First-principles data

| formula | space group | case | functional | remark | result |
|---|---|---|---|---|---|
| zinc-blende magnesium telluride | - | In_Mg center | r2SCAN+rVV10, against HSE06's band edges | - | depth of the donor charge transition level from the CBM 1.01 eV; acceptor ionization energy ΔE_A from the valence band edge 2.41 eV; deepest defect transition level, from the nearer of the VBM and CBM 1.01 eV |
| LaNi9Si2 | I4_1/amd | - | DFT (r2SCAN) | - | density 8.13 g/cm3; energy above the convex hull of competing phases -29 meV/atom; cohesive energy per atom 5.03 eV/atom; density of states at the Fermi energy 0.54 per eV per atom |
| ScPdSn | P-62c | - | r2SCAN+rVV10 | - | calculated VBM–CBM gap 0.0 eV |
| Pr3GaO6 | Cmc2_1 | - | r2SCAN+rVV10 | - | ΔH_f -3.3 eV/atom |
| TbHf4N6 | Cmcm | (001)-oriented surface | RPA, on RPBE's structures | - | adsorption energy of CO in the random phase approximation -1.26 eV |
| TaRu4Ga3 | I4/mmm | - | r2SCAN+rVV10 | - | density 11.89 g/cm3; energy above the convex hull of competing phases -9 meV/atom; cohesive energy per atom 6.05 eV/atom; density of states at the Fermi energy 0.46 per eV per atom |
| Nb24B16P | I4/m | spin-unpolarized | DFT (r2SCAN) | - | atomic volume 13 Å3/atom |
| Bi2MgTe4 | R-3m | - | r2SCAN+rVV10 | - | density 6.94 g/cm3; energy above the convex hull of competing phases 11 meV/atom; cohesive energy per atom 2.89 eV/atom |
| ordered Ga0.5Al0.5As0.5P0.5 | I2_12_12_1 | - | HSE06 with spin-orbit coupling where it matters, at 300 K | - | density of states effective mass of holes calculated with the HSE06 hybrid functional 0.81 m_0 |
| SiP2O7 | P63/m | - | derived from HSE06, and from the study of self-trapping (r2SCAN+rVV10, with the carrier's self-interaction removed), with any spin-orbit correction | - | calculated band gap (including any spin-orbit correction) minus the self-trapped hole level depth 5.94 eV |
| chalcopyrite BeSiP2 | - | - | the study of doping limits (r2SCAN+rVV10, against HSE06's band edges) | - | n-type pinning energy below the CBM -0.37 eV; E_F − E_V at the p-type doping limit -0.01 eV |
| Ba3Bi2RuO9 | P-1 | - | r2SCAN+rVV10 | - | density 7.68 g/cm3; energy above the convex hull of competing phases 2 meV/atom; cohesive energy per atom 5.04 eV/atom |
| Dy2PdZn16 | R3m | (0001) surface | DFT (r2SCAN) | - | surface energy per unit area 1.2 J m-2 |
| VFe4 | Fmmm | - | DFT (r2SCAN) | - | atomic volume 12 Å3/atom |
| Ni3Si4 | C2/m | - | DFT (r2SCAN) | - | compression modulus 173 GPa |
| RbCdBr3 (rubidium cadmium tribromide) | Pnma | (101)-oriented surface | DFT (r2SCAN) | - | ionisation potential from a semi-local functional 6.84 eV; E_vac − E_CBM (semilocal DFT) 3.35 eV |
| Ti5NbMn4 | P4/mmm | - | DFT (r2SCAN) | - | elongation of the crystal's equilibrium form 1.03; flatness of the Wulff polyhedron 1 |
| rhombohedral tetraaluminium tricarbide | - | - | hybrid DFT (HSE06) | - | smallest HSE06 direct gap between the first and second conduction bands near the band edge (up to 5 eV) 1.49 eV |
| zinc-blende aluminium antimonide | - | (110)-oriented surface | DFT (r2SCAN) | on (110), with the saddle 0.35 eV below the gas | r2SCAN E_act for surface dissociation of H2O (gas-phase initial state) 0.00 eV |
| Sn3S4 | R-3m | - | r2SCAN+rVV10 | - | density 4.89 g/cm3; energy above the convex hull of competing phases 97 meV/atom; cohesive energy per atom 3.67 eV/atom; density of states at the Fermi energy 0.28 per eV per atom |
| CuGe2As3 | Cc | - | DFT (r2SCAN) | - | net magnetic moment μ 0.0 μB per atom |
| CoGaGe | P2_1/m | - | DFT (r2SCAN) | - | net magnetic moment μ 0.0 μB per atom |
| Pt5Cu | C2/m | - | DFT (r2SCAN) | 72% if the elements aren't told apart | fraction of the Wulff shape covered by the predominant {hkl} family 34 % |
| Ag2CdGeTeSe3 | Cm | - | HSE06 with spin-orbit coupling where it matters, at 300 K | - | density of states effective mass of holes calculated with the HSE06 hybrid functional 0.52 m_0 |
| CaMg8Cu4 | I4/mmm | - | DFT (r2SCAN) | - | ΔH_f -0.1 eV/atom |
| Ag2CuSnS4 | I-42m | (001)-oriented surface | r2SCAN+rVV10 | - | workfunction 5.5 eV |
| Zr4RuPd | P4/mmm | (102)-oriented surface | DFT (r2SCAN) | - | surface energy per unit area 1.8 J m-2 |
| Ti5Rh6Al | Immm | (123)-oriented surface | DFT (LDA) | - | surface energy per unit area 2.1 J m-2 |
| Ru4Ir3 | R-3m | (0001)-oriented surface | DFT (r2SCAN) | - | surface energy per unit area 2.6 J m-2 |
| BeSnAsP | Cc | - | hybrid DFT (HSE06) | - | calculated VBM–CBM gap 1.4 eV |
| PdAl3 | P21/m | (10-1) surface | DFT (r2SCAN) | - | surface energy per unit area 0.9 J m-2 |
| Ba4MgTa10O30 | Imm2 | - | hybrid DFT (HSE06) | - | calculated VBM–CBM gap 4.1 eV |